Computed values

Within DFT-HSE06, Ca on Al's site next to Ga on Al's site in wurtzite AlN [P63mc] (charge +1, spin 1, about C1 symmetry, nucleus: Al with 4 N at 1.85 to 1.90 Å, 1.9 Å from the atom with the most spin) (remark: the isotropic part lacks core polarization) is found to have an isotropic ²⁷Al hyperfine coupling a of -14.2 MHz and an axial ²⁷Al hyperfine coupling b (A∥ = a + 2b) of 0.43 MHz.